Ag2MgTe2 [P-3m1] | AM05 | directionally averaged hole effective mass (harmonic mean): 0.472 m_0
Al5As4Sb [R3m] | r2SCAN meta-GGA | directionally averaged hole effective mass (harmonic mean): 0.293 m_0
Ti2S4Br3Cl [P1] | rVV10 | directionally averaged hole effective mass (harmonic mean): 1.555 m_0 | Hill-averaged shear modulus GH: 14.85 GPa | aggregate Young's modulus Y (VRH): 37.57 GPa | νH: 0.265
Ba2Ca2GeSe8Si [Pm] | GAM | directionally averaged hole effective mass (harmonic mean): 0.711 m_0
Hg2PbTe4Zn [P-4m2] | r²SCAN+rVV10+SOC (remark: doubtful: the gap is so narrow that the bands may be inverted) | directionally averaged hole effective mass (harmonic mean): 0.660 m_0
BiCa3H3Sb2Zn3 [R3] | MS0 | directionally averaged hole effective mass (harmonic mean): 0.125 m_0 | formation energy referenced to the P3m1 phases of CaZnSbH and CaZnBiH: 0.831 meV per atom
Pb2S3Sn2Te [Cm] | vdW-DF2 | directionally averaged hole effective mass (harmonic mean): 0.291 m_0
MgCd2Zn3Se6 [P3m1] | r²SCAN+D3(BJ)-ATM | directionally averaged hole effective mass (harmonic mean): 0.419 m_0
ClF3N4Th4 [Cm] | r²SCAN+SOC (remark: doubtful) | directionally averaged hole effective mass (harmonic mean): 1.068 m_0
As3CdO6Tl [R3] | GGA-PBEsol (remark: doubtful) | directionally averaged hole effective mass (harmonic mean): 1.165 m_0
LiMg3O4Rb [Cm] | GGA-PBEsol (remark: doubtful) | directionally averaged hole effective mass (harmonic mean): 1.644 m_0
NaPCO [R-3] | HLE17 (remark: doubtful) | directionally averaged hole effective mass (harmonic mean): 2.789 m_0
Mg2O7V2 [C2/m] | optB88-vdW | directionally averaged hole effective mass (harmonic mean): 2.060 m_0
KAuSeS [Pmc21] | optB88-vdW | directionally averaged hole effective mass (harmonic mean): 1.745 m_0 | formation energy referenced to the P4/mbm phases of KAuSe2 and KAuS2: 4.403 meV per atom
HfPt2S3Se3 [P3m1] | vdW-DF | directionally averaged hole effective mass (harmonic mean): 0.281 m_0
Ca4Mg2SSe5 [C2/m] | r2SCAN meta-GGA | directionally averaged hole effective mass (harmonic mean): 0.467 m_0 | maximum phonon frequency at Γ (simulation cell): 281.8 1/cm | formation energy referenced to the C2/m phases of Mg6SSe5 and Ca6SSe5: 31.46 meV per atom
Ba2TeI2 [R-3m] | AK13 | directionally averaged hole effective mass (harmonic mean): 1.442 m_0
CaN2Si [I-42d] | r2SCAN meta-GGA | directionally averaged hole effective mass (harmonic mean): 1.318 m_0
BeCdTe4Zn2 [Pm] | GGA-PBEsol | directionally averaged hole effective mass (harmonic mean): 0.235 m_0 | Hill-averaged shear modulus GH: 23.38 GPa | aggregate Young's modulus Y (VRH): 60.62 GPa | νH: 0.296 | polycrystalline longitudinal elastic wave velocity vl: 3.762 km/s
BiO5Ta [C2/c] | BLYP | directionally averaged hole effective mass (harmonic mean): 2.647 m_0
MgGa2Se4 [P-42m] | GGA-PBEsol (remark: doubtful) | directionally averaged hole effective mass (harmonic mean): 0.805 m_0
CaO8SrW2 [I-4] | r²SCAN+D3(BJ) (remark: doubtful) | directionally averaged hole effective mass (harmonic mean): 2.297 m_0
BiS4Sb3Se2 [Cm] | DFT-LDA | directionally averaged hole effective mass (harmonic mean): 0.864 m_0
ClNaSSr [R3m] | r2SCAN meta-GGA (remark: doubtful) | directionally averaged hole effective mass (harmonic mean): 1.614 m_0